{"formula": "CaPdAgSi₂(100)", "sg": "I4̄m2", "case": "6.3 Å slab", "xc": "DFT-LDA", "theoretical VBM–CBM gap [eV]": 0.00}
{"formula": "TiNb₂Ru₃(101̄0)", "sg": "P3̄m1", "case": "3.8 Å slab", "xc": "HISS", "theoretical VBM–CBM gap [eV]": 0.00}
{"formula": "LaYAg2", "sg": "Fm-3m", "case": "(110) surface, 7.8 Å film", "xc": "GGA-PBEsol", "theoretical VBM–CBM gap [eV]": 0.00}
{"formula": "A15 elemental iron(001)", "case": "5.0 Å slab", "xc": "HSE", "theoretical VBM–CBM gap [eV]": 0.00, "measured": "bulk Fe (Im-3m): band gap 0 eV (a metal, no gap)"}
{"formula": "Cr₅Co", "sg": "Cmmm", "xc": "DFT-LDA", "theoretical VBM–CBM gap [eV]": 0.00}
{"formula": "Ir₄CuGa₃", "sg": "Fmmm", "xc": "GGA-PBEsol", "theoretical VBM–CBM gap [eV]": 0.00}
{"formula": "ordered Cd₀.₇₅Zn₀.₂₅S", "sg": "R3m", "xc": "HISS", "theoretical VBM–CBM gap [eV]": 2.70}
{"formula": "NaNiO2", "sg": "Pmmn", "case": "(100) surface, 11.2 Å film", "xc": "r²SCAN", "theoretical VBM–CBM gap [eV]": 0.00}
{"formula": "SrAuP(112̄0)", "sg": "P6̄m2", "case": "4.3 Å slab", "xc": "HSE", "theoretical VBM–CBM gap [eV]": 1.13}
{"formula": "Ca2Ag2SeTeF2", "sg": "P4mm", "xc": "GGA-PBEsol", "theoretical VBM–CBM gap [eV]": 0.90}
{"formula": "Sc₄Ir₃", "sg": "R3̄m", "xc": "HSE", "theoretical VBM–CBM gap [eV]": 0.00}
{"formula": "SrI2", "sg": "Pbca", "case": "(010) surface, 22.7 Å film", "xc": "r²SCAN+D3(BJ)-ATM", "theoretical VBM–CBM gap [eV]": 4.29}
{"formula": "HfTe₄(110)", "sg": "P4/mcc", "case": "18.4 Å slab", "xc": "HSE", "theoretical VBM–CBM gap [eV]": 0.00}
{"formula": "MgHg₂SeTe₂(010)", "sg": "Cm", "case": "4.5 Å slab", "xc": "HSE", "theoretical VBM–CBM gap [eV]": 2.47}
{"formula": "ScHfN", "sg": "P3m1", "xc": "HSE", "theoretical VBM–CBM gap [eV]": 0.00}
{"formula": "AgCu₂Al₄(100)", "sg": "I4mm", "case": "4.1 Å slab", "xc": "HSEsol", "theoretical VBM–CBM gap [eV]": 0.00}
{"formula": "CoSeS", "sg": "P3m1", "xc": "rVV10", "theoretical VBM–CBM gap [eV]": 0.00}
{"formula": "Ag8In2Ga", "sg": "C2/m", "xc": "optB88-vdW", "theoretical VBM–CBM gap [eV]": 0.00}
{"formula": "MnFe2CoNi2", "sg": "P4mm", "case": "(110) surface, 6.9 Å film", "xc": "r²SCAN", "theoretical VBM–CBM gap [eV]": 0.00}
{"formula": "MnRh₃Pt(010)", "sg": "P2₁/m", "case": "3.8 Å slab", "xc": "GGA-PBEsol", "remark": "not the ground state", "theoretical VBM–CBM gap [eV]": 0.00}
{"formula": "Zr₄TaC₄(100)", "sg": "I4/m", "case": "3.6 Å slab", "xc": "HISS", "theoretical VBM–CBM gap [eV]": 0.00}
{"formula": "ordered Si₀.₅Sn₀.₅", "sg": "P6₃mc", "xc": "r²SCAN", "theoretical VBM–CBM gap [eV]": 0.45}
{"formula": "YPdAs₂(101)", "sg": "P4/nmm", "case": "11.1 Å slab", "xc": "HSE", "theoretical VBM–CBM gap [eV]": 0.00}
{"formula": "SnSi₈C(112̄0)", "sg": "R3m", "case": "3.8 Å slab", "xc": "GGA-PBEsol", "theoretical VBM–CBM gap [eV]": 0.64}